Calculated properties

According to HSE06 hybrid DFT, H(i)–O(i) in IGZO (P2/m, no. 10) (with its cations ordered, in its lowest form at each charge) (remark: not checked against measurements) has a relaxation volume (charge -1, Fermi level at the valence band top) of 13.3 Å³, a relaxation volume (charge -1, Fermi level at the conduction band bottom) of 9.6 Å³, a slope of the formation energy with tensile biaxial strain in the (001) plane (charge -1, Fermi level at the valence band top) of -247 meV/% and a slope of the formation energy with tensile strain under uniaxial stress along [100] (charge -1, Fermi level at the valence band top) of -66 meV/%.
At the ωB97M-V//ωB97X-D3(BJ) level, an intermediate of the gas-phase silylation Ir(MeCp)(cod) + SiH4 → Ir(SiH3)(cod) + MeCpH (singlet, whose only reacting bonds are the old Ir-C and the new Ir-Si; MeCpH: 1-methylcyclopentadiene, cod: 1,5-cyclooctadiene) (remark: not checked against measurements) shows an enthalpy at 298 K relative to the separated reactants of 47.1 kJ/mol.
According to r²SCAN+rVV10//rev-vdW-DF2, an adlayer of SiH3 on Mo(111) (1.2 nm² cell) (remark: a forced packing, past saturation) has a mean formation energy per adsorbate (6.7 per nm², against SiH4(g) and H2(g)) of -2.77 eV.
At the HSE06 hybrid DFT level, interstitial F in a stack of orthorhombic Hf0.5Zr0.5O2 between TiN(111) electrodes with 5.6 more O per nm² (1.6 Å inside the electrode from interface 1, 6.3×10¹³ per cm²) (remark: one site in one model; the defect moves or rebonds away from this site; run without spin; not checked against measurements) shows a formation energy at the electrode's Fermi level (against F2 molecules) of -1.49 eV.
According to optB88-vdW//rev-vdW-DF2, the reaction SiH2I2* → SiH2I* + I* on Cu(111) (remark: the same calculation in rev-vdW-DF2 missed its lab check; an adsorbate has partly split; it probably has a faster way to split) has an activation barrier from the adsorbed reactant of 0.02 eV.
At the HSE06 on r²SCAN geometries level, an O atom (bonded to 2 In and 1 Zn; 3.42 Å from the defect) at interstitial H (charge +1; as a hydroxyl; nearest metals Zn at 2.4 Å, Zn at 2.5 Å, In at 2.5 Å, Zn at 2.5 Å and Ga at 2.6 Å) in amorphous multicomponent oxide with In, Ga and Zn cations in a mole ratio of 5:1:6 (remark: such values missed their lab check; a learned potential made the glass) shows a quadrupole coupling C_Q of ¹⁷O of 4.48 MHz.
At the one-shot HSE06 on r²SCAN+rVV10 orbitals and geometries level, a slab model of the orthorhombic Pbcn ZrO2 (010) surface (free-standing, 4 cation layers) (indexed on a 5.0 × 5.6 × 5.2 Å cell, bare) (remark: not checked against measurements; the Pbcn crystal isn't quite a minimum; it may have no barrier to the lower form; only metastable; the k-mesh can miss a band edge) shows an electron affinity (from the bulk band edge, mean of both faces) of -0.41 eV.
At the r2SCAN meta-GGA level, an additional sodium atom in the amorphous CaMgSi2O6 matrix (charge +1, mean over cells' lowest sites) (remark: this method missed its lab check; a learned potential made the glass) shows a distance from Na to its nearest atom of 2.24 Å.